[LAK on r²SCAN geometries] In-Ga-Zn oxide (amorphous, 2:3:1 metal atomic ratio), O atom (bonded to 2 In and 2 Ga; 2.87 Å from the defect) at interstitial H (charge -1; as a hydroxyl; nearest metals Zn at 2.2 Å, In at 2.4 Å, In at 2.6 Å, In at 2.8 Å and Ga at 3.3 Å) (remark: such values missed their lab check; a learned potential made the glass; metals trap two of the electrons, and in HSE06 such forms are almost never as stable as charge +1): quadrupole coupling C_Q of ¹⁷O = 2.35 MHz